r2SCAN meta-GGA predicts that BaAg2Zn (R-3m) has an imaginary dielectric function ε2 (interband only) at 0.5 eV of 53, an imaginary dielectric function ε2 (interband only) at 0.75 eV of 48, an imaginary dielectric function ε2 (interband only) at 1 eV of 27, an imaginary dielectric function ε2 (interband only) at 1.25 eV of 18, an imaginary dielectric function ε2 (interband only) at 1.5 eV of 14 and an imaginary dielectric function ε2 (interband only) at 2 eV of 7.1. r2SCAN meta-GGA predicts that Ru2ZnB (Cmcm) has an imaginary dielectric function ε2 (interband only) at 3 eV of 17 and an imaginary dielectric function ε2 (interband only) at 5 eV of 9.5. r2SCAN meta-GGA gives Sr2RuIrIn4 (Amm2) an imaginary dielectric function ε2 (interband only) at 0.5 eV of 58, an imaginary dielectric function ε2 (interband only) at 0.75 eV of 33, an imaginary dielectric function ε2 (interband only) at 1 eV of 27, an imaginary dielectric function ε2 (interband only) at 1.25 eV of 24, an imaginary dielectric function ε2 (interband only) at 1.5 eV of 19 and an imaginary dielectric function ε2 (interband only) at 2 eV of 14. r2SCAN meta-GGA predicts that Y2Pt4Al3Si (P-4m2) has an imaginary dielectric function ε2 (interband only) at 0.5 eV of 84, an imaginary dielectric function ε2 (interband only) at 0.75 eV of 57, an imaginary dielectric function ε2 (interband only) at 1 eV of 43, an imaginary dielectric function ε2 (interband only) at 1.25 eV of 30, an imaginary dielectric function ε2 (interband only) at 1.5 eV of 22 and an imaginary dielectric function ε2 (interband only) at 2 eV of 12. r2SCAN meta-GGA gives LaZn2Ga2 (P4/nmm) an imaginary dielectric function ε2 (interband only) at 0.5 eV of 41, an imaginary dielectric function ε2 (interband only) at 0.75 eV of 31, an imaginary dielectric function ε2 (interband only) at 1 eV of 26, an imaginary dielectric function ε2 (interband only) at 1.25 eV of 23, an imaginary dielectric function ε2 (interband only) at 1.5 eV of 23 and an imaginary dielectric function ε2 (interband only) at 2 eV of 24. r²SCAN+rVV10 gives Pb4HgSe5 (I4/mmm) an imaginary dielectric function ε2 (interband only) at 3 eV of 28 and an imaginary dielectric function ε2 (interband only) at 5 eV of 4.5. r2SCAN meta-GGA predicts that YAlSi (Cmcm) has an imaginary dielectric function ε2 (interband only) at 0.5 eV of 18, an imaginary dielectric function ε2 (interband only) at 0.75 eV of 21, an imaginary dielectric function ε2 (interband only) at 1 eV of 28, an imaginary dielectric function ε2 (interband only) at 1.25 eV of 25, an imaginary dielectric function ε2 (interband only) at 1.5 eV of 25 and an imaginary dielectric function ε2 (interband only) at 2 eV of 21. r2SCAN meta-GGA predicts that Sr3PtZn (P21/m) has an imaginary dielectric function ε2 (interband only) at 3 eV of 6.8 and an imaginary dielectric function ε2 (interband only) at 5 eV of 2.8.